PBEsol run on Ta8Ru3Zn in P4/mmm finished: volume = 16 Å^3/atom
N12 run on TaRuFeAl in F-43m finished: lowest zone-centre optic mode frequency (negative when imaginary) = 208.2 cm-1